Simulation summary

When trigonal Co4Al2O9 (P-3c1, trigonal) (temperature: 300) is calculated with Boltzmann equation in r²SCAN, the Tr(κ_L)/3 at 300 K from DFT (r2SCAN) and the Boltzmann transport equation is 43.66 W m⁻¹ K⁻¹, the lattice thermal conductivity along the least conductive direction at 300 K (r2SCAN) is 40.2 W m⁻¹ K⁻¹, the lattice thermal conductivity anisotropy ratio κ_max/κ_min at 300 K (BTE, r2SCAN) is 1.13, the average frequency-normalised phonon linewidth at 300 K (Boltzmann transport, r2SCAN) is 0.40 % and the ratio of coherence conductivity κ_c to total lattice thermal conductivity κ_L at 300 K (BTE with the r2SCAN functional) is 0.97 %.
We ran Boltzmann equation in r²SCAN on triclinic CuNb3O8 (P1, triclinic) (temperature: 300) and found that its Tr(κ_L)/3 at 300 K from DFT (r2SCAN) and the Boltzmann transport equation is 4.33 W m⁻¹ K⁻¹, its lattice contribution to the thermal conductivity along the least conducting axis at 300 K, calculated by solving the BTE with the r²SCAN functional is 1.57 W m⁻¹ K⁻¹, its lattice thermal conductivity anisotropy ratio κ_max/κ_min at 300 K (BTE, r2SCAN) is 3.85, its average frequency-normalised phonon linewidth at 300 K (Boltzmann transport, r2SCAN) is 3.34 % and its ratio of coherence conductivity κ_c to total lattice thermal conductivity κ_L at 300 K (BTE with the r2SCAN functional) is 19.17 %.
When tetragonal ZnAl2SiN4 (I-42m, tetragonal) (temperature: 300, grain: 20) is calculated with Boltzmann equation in r²SCAN, the Tr(κ_L)/3 at 300 K from DFT (r2SCAN) and the Boltzmann transport equation is 70.57 W m⁻¹ K⁻¹, the lattice contribution to the thermal conductivity along the least conducting axis at 300 K, calculated by solving the BTE with the r²SCAN functional is 69.64 W m⁻¹ K⁻¹, the lattice thermal conductivity anisotropy ratio κ_max/κ_min at 300 K (BTE, r2SCAN) is 1.04, the average frequency-normalised phonon linewidth at 300 K (Boltzmann transport, r2SCAN) is 0.41 %, the ratio of coherence conductivity κ_c to total lattice thermal conductivity κ_L at 300 K (BTE with the r2SCAN functional) is 0.24 % and the direction-averaged κ_L (r2SCAN, 300 K, 20 nm grains) is 11.3 W m⁻¹ K⁻¹.
When orthorhombic ZrSnO4 (Cmmm, orthorhombic) (temperature: 300) is calculated with Boltzmann equation in r²SCAN, the Tr(κ_L)/3 at 300 K from DFT (r2SCAN) and the Boltzmann transport equation is 29.49 W m⁻¹ K⁻¹, the lattice contribution to the thermal conductivity along the least conducting axis at 300 K, calculated by solving the BTE with the r²SCAN functional is 23.70 W m⁻¹ K⁻¹, the lattice thermal conductivity anisotropy ratio κ_max/κ_min at 300 K (BTE, r2SCAN) is 1.66, the average frequency-normalised phonon linewidth at 300 K (Boltzmann transport, r2SCAN) is 1.30 % and the ratio of coherence conductivity κ_c to total lattice thermal conductivity κ_L at 300 K (BTE with the r2SCAN functional) is 1.00 %.
When trigonal Al2Nb6O11 (P-3m1, trigonal) (temperature: 300, grain: 50) is calculated with Boltzmann equation in r²SCAN, the Tr(κ_L)/3 at 300 K from DFT (r2SCAN) and the Boltzmann transport equation is 25.57 W m⁻¹ K⁻¹, the lattice contribution to the thermal conductivity along the least conducting axis at 300 K, calculated by solving the BTE with the r²SCAN functional is 17.78 W m⁻¹ K⁻¹, the lattice thermal conductivity anisotropy ratio κ_max/κ_min at 300 K (BTE, r2SCAN) is 1.66, the average frequency-normalised phonon linewidth at 300 K (Boltzmann transport, r2SCAN) is 0.78 %, the ratio of coherence conductivity κ_c to total lattice thermal conductivity κ_L at 300 K (BTE with the r2SCAN functional) is 1.04 % and the direction-averaged κ_L (r2SCAN, 300 K, 50 nm grains) is 7.5 W m⁻¹ K⁻¹.
When orthorhombic ZrSn2O6 (Cmmm, orthorhombic) (temperature: 300) is calculated with Boltzmann equation in r²SCAN, the Tr(κ_L)/3 at 300 K from DFT (r2SCAN) and the Boltzmann transport equation is 24.80 W m⁻¹ K⁻¹, the lattice thermal conductivity along the least conductive direction at 300 K (r2SCAN) is 19.8 W m⁻¹ K⁻¹, the lattice thermal conductivity anisotropy ratio κ_max/κ_min at 300 K (BTE, r2SCAN) is 1.68, the average frequency-normalised phonon linewidth at 300 K (Boltzmann transport, r2SCAN) is 1.11 % and the ratio of coherence conductivity κ_c to total lattice thermal conductivity κ_L at 300 K (BTE with the r2SCAN functional) is 3.00 %.
When hexagonal MoO2 (P6_3/mmc, hexagonal) (temperature: 300) is calculated with Boltzmann equation in r²SCAN+D4, the Tr(κ_L)/3 at 300 K from DFT (r2SCAN) and the Boltzmann transport equation is 143.20 W m⁻¹ K⁻¹, the minimum over directions of the lattice thermal conductivity (LTC) at 300 K using r²SCAN with a dispersion correction is 2.99 W m⁻¹ K⁻¹, the lattice thermal conductivity anisotropy ratio κ_max/κ_min at 300 K (BTE, r2SCAN) is 71.30, the r2SCAN+vdW average phonon linewidth-to-frequency ratio at 300 K is 0.4 % and the ratio of coherence conductivity κ_c to total lattice thermal conductivity κ_L at 300 K (BTE with the r2SCAN functional) is 0.03 %.
We ran Boltzmann equation in r²SCAN on Be2Si7S16 (I-42m) (temperature: 300) and found that its Tr(κ_L)/3 at 300 K from DFT (r2SCAN) and the Boltzmann transport equation is 4.18 W m⁻¹ K⁻¹, its mean phonon Γ/ω (r2SCAN, 300 K) is 1.2 % and its ratio of coherence conductivity κ_c to total lattice thermal conductivity κ_L at 300 K (BTE with the r2SCAN functional) is 8.71 %.